DFT results

The reaction O-H* + Ru(EtCp)2 → O-Ru(EtCp)* + EtCpH (Ru(EtCp)2 = bis(ethylcyclopentadienyl)ruthenium) at a full inhibitor layer of acetic acid (bound by AcOH + OH* → C2H3O2* + H2O; 3.4 per nm²) on OH-terminated amorphous SiO$_2$ (4.1 OH nm⁻²) (cell footprint 1.45 nm², gas pressure set to 10 Pa) was studied in transition-state theory on ωB97M-V//r2SCAN+rVV10 (remark: not checked against measurements; one patch of a glass that a learned potential made; the slab has a lower form; with estimated vibrations), where its Arrhenius activation energy of the reaction from the adsorbed state at 250 °C equals 3.34 eV, its log10(k/s⁻¹) from the adsorbed state at 250 °C equals -21.1, its log10(k$_{rev}$/s⁻¹) at 250 °C equals 4.7 and its log10 of the reactive sticking coefficient at 250 °C equals -31.5.